Relaxed structures from a DFT study of the aqueous oxidation of the Si-H bond of Si-H on the dimer of a nine-atom cage cut from Si(100) and capped with H (a cluster model of silicon) by H2O2 with HF; 3 further explicit waters, its parts already together, one-step oxidation

They can include metastable forms and fragments. Learned potentials proposed many of the starting structures.

The reactants' complex (1 F, 23 H, 5 O and 9 Si atoms, singlet), relaxed in B3LYP-D4 in a continuum of water:
38
pbc="F F F"
Si -0.68 2.61 -2.848
Si -0.57 0.338 -2.232
Si 1.303 0.054 -0.846
Si 0.674 1.347 1.015
Si 1.166 3.558 0.375
Si -0.694 4.04 -0.976
Si -2.399 3.418 0.517
Si -1.694 1.247 1.086
H -2.225 0.752 2.388
Si -2.357 -0.05 -0.761
O -1.298 -2.274 2.65
O -0.408 -1.861 1.6
F 3.31 -3.768 1.003
O -0.514 -3.727 -0.405
O 2.031 -4.2 -0.982
O 1.984 -2.091 2.692
H -1.913 2.843 -3.653
H 0.486 2.954 -3.71
H -0.571 -0.525 -3.447
H 2.546 0.583 -1.472
H 1.524 -1.375 -0.512
H 1.329 0.935 2.286
H 1.197 4.488 1.538
H 2.468 3.662 -0.339
H -0.769 5.461 -1.419
H -2.395 4.345 1.684
H -3.761 3.433 -0.084
H -2.529 -1.492 -0.45
H -3.64 0.456 -1.323
H 0.5 -1.936 2.029
H -0.519 -3.039 0.305
H -1.624 -1.424 2.999
H 1.062 -4.004 -0.804
H -1.015 -3.337 -1.137
H 2.298 -3.583 -1.682
H 2.76 -3.942 0.142
H 2.511 -2.666 2.094
H 2.428 -1.229 2.676

The products' complex (1 F, 23 H, 5 O and 9 Si atoms, singlet), relaxed in B3LYP-D4 in a continuum of water:
38
pbc="F F F"
Si -2.237 -1.932 3.274
Si -1.633 -2.726 1.142
Si 0.686 -2.48 0.856
Si 0.886 -0.137 0.93
Si 0.817 0.397 3.219
Si -1.492 0.272 3.628
Si -2.262 1.656 1.891
Si -1.166 0.691 0.04
H -0.221 2.353 -1.23
Si -2.418 -1.229 -0.492
O 3.241 -0.709 -2.411
O -0.974 1.692 -1.285
F 0.745 -1.597 -3.216
O 0.009 0.651 -3.608
O 1.14 3.295 -1.26
O 2.451 1.795 -3.147
H -1.654 -2.823 4.316
H -3.719 -1.981 3.418
H -2.126 -4.119 0.955
H 1.102 -3.036 -0.46
H 1.486 -3.149 1.918
H 2.089 0.386 0.228
H 1.297 1.784 3.476
H 1.627 -0.537 4.047
H -1.893 0.738 4.985
H -1.804 3.054 2.13
H -3.743 1.668 1.745
H -3.885 -0.989 -0.416
H -2.092 -1.738 -1.852
H 3.332 -0.784 -1.449
H -0.468 0.983 -2.807
H 2.392 -1.154 -2.62
H 0.387 -0.634 -3.382
H 0.863 1.151 -3.594
H 1.717 2.798 -1.89
H 1.608 3.272 -0.411
H 2.86 0.935 -2.866
H 3.053 2.183 -3.801
